Compound & Case & Method & Remark & H(298 K) − ΣH(free reactants, 298 K) [kJ mol⁻¹] \\
\hline
complex of MoO(CH3)Cl3 with In(CH3)2Cl formed when MoOCl4 and In(CH3)3 exchange ligands in the gas phase & singlet state & PW6B95-D3(BJ)//ωB97X-D3(BJ) & not checked against measurements & -151.0 \\
complex of Ti(CH3)Cl2I with AlClI2 formed when Ti(CH3)Cl3 and AlI3 exchange ligands in the gas phase & singlet state & PW6B95-D3(BJ)//ωB97X-D3(BJ) & not checked against measurements & -68.5 \\